Simulation summary

Compound & Symmetry & Case & Theory & Result \\
\hline
Sn4ZnRh2 & R-3m & Ga at the Zn position, 1/4 substitution & r2SCAN+SOC & density of states within about 0.4 eV of the Fermi level 0.405 states/eV per atom \\
In2PdHf & P4/mmm & neutral Hf self-interstitial, 32-atom supercell, referenced to the pure elements & GGA-PBEsol & formation energy 4.19 eV \\